{"formula": "O interstitial in amorphous In-Zn-O (In:Zn = 1:3)", "case": "site where it relaxes to a peroxide ion at charge 0, O bonded to Zn (1.94, 2.08, 2.15 Å) and its partner O bonded to Zn (1.99, 2.14, 2.29 Å)", "xc": "HSE06", "remark": "a learned potential made the glass; not checked against measurements, and a related check on crystals missed; a single hole may be bound too weakly; one site in one model; includes a lasting rearrangement of the glass; a lower form of another sort isn't counted", "(0/−) level's depth below the conduction band minimum [eV]": -0.21}